Calculated properties

crystal	symmetry	method	remark	ScNbSi–LuNbSi mixing energy (P4/nmm endmembers as reference) [meV atom⁻¹]
LuSc3Nb4Si4	I4mm	r²SCAN-L	doubtful: it includes the strain energy of another functional's geometry	2.833